Calculations on a (111) superlattice of perovskite SrTiO3 and CaHfO3 (1 and 1 cation planes in turn, stress-free) with DFT-PBEsol (remark: not checked against measurements) yield an energy relative to 0.5 perovskite SrTiO3 + 0.5 perovskite CaHfO3 of 122.0 meV per formula unit.